Calculated properties

aluminum ejected from its lattice site in AlAs under an applied strain of +0.5% by VASP (LDA) => barrier against return 0.533 eV, pair's relaxation volume -5.12 Å³
thallium ejected from its lattice site in GaSb under an applied strain of +1% by PBEsol with the dimer method => barrier against return 0.525 eV
indium ejected from its lattice site in GaAs under an applied strain of +2% by PBEsol with the dimer method => barrier against return 0.216 eV
cadmium ejected from its lattice site in GaP under an applied strain of +0.8% by PBEsol with the dimer method => barrier against return 0.220 eV
Sn knock-on atom in germanium strained by +1.5% by PBEsol with the dimer method => barrier against return 0.886 eV
thallium ejected from its lattice site in InSb under an applied strain of −0.9% by PBEsol with the dimer method => barrier against return 0.785 eV
thallium ejected from its lattice site in InP under an applied strain of −1.6% by PBEsol with the dimer method => barrier against return 0.333 eV
zinc ejected from its lattice site in GaN under an applied strain of −1% by PBEsol with the dimer method => barrier against return 0.776 eV
cadmium ejected from its lattice site in InSb under an applied strain of +1% by VASP (LDA) => barrier against return 0.248 eV, pair's relaxation volume -19.8 Å³
zinc ejected from its lattice site in GaSb under an applied strain of −2.5% by VASP (LDA) => barrier against return 0.0998 eV, pair's relaxation volume -14.5 Å³
cadmium ejected from its lattice site in InAs under an applied strain of −2.5% by VASP (LDA) => barrier against return 0.487 eV, pair's relaxation volume -21.7 Å³
tin ejected from its lattice site in GaAs under an applied strain of +1.4% by PBEsol with the dimer method => barrier against return 0.512 eV